{"formula": "hydroxylated monoclinic HfO₂(001) surface (7.6 bridging OH/nm²)", "case": "surface Hf atom (bonded to 6 O, and to O of the adsorbate; 1.1 Å below the adsorbate-free surface's top heavy atom) beside intact adsorbed H2O2, coverage = 0.95/nm2", "xc": "r2SCAN ΔSCF on r2SCAN+rVV10 geometries", "remark": "its lab check passed, but had no case like this; its calibration, in a metal, may not carry over; less sure for a transition metal in a compound", "Hf 4f7/2 binding energy (referenced to the vacuum level of the adsorbate-free surface, calibrated to one measured line) [eV]": 21.39}